Formula & Symmetry & System & Functional & Density of states within about 0.4 eV of the Fermi level [states/eV per atom] \\
\hline
Pt5Se6Te4 & P3m1 & S substituting for Se (site 4 of 6), 1 in 18 & rVV10 & 0.359 \\